compound & space group & case & functional & formation energy of a surface Te vacancy [eV] \\
\hline
Mg3Sc6Hf2Te16 & P-3m1 & element: Te & r2SCAN+rVV10 & 3.30 \\
ordered Cd$_{0.75}$Zn$_{0.25}$Te & P$\bar{4}$3m & - & r2SCAN+rVV10 & 1.60 \\